First-principles data

| Crystal | Theory | Remark | Thermochemical threshold energy at 0 K [eV] |
|---|---|---|---|
| ionizing collision of an electron with a free IrHF2 molecule producing IrHF + F⁺ + 2e | ωB97M-V//ωB97X-D3(BJ) | not checked against measurements; a ground state's spin is unsure | 22.12 |